According to LDA (VWN), a 2D slab of NaGaI₄ (keeping the NaAlI₄ lattice) has a theoretical band gap of 0.9 eV.